DFT results

1. Sc3TeSe in P21/m: DFT-r2SCAN N(EF) including spin-orbit coupling 0.60 per eV per atom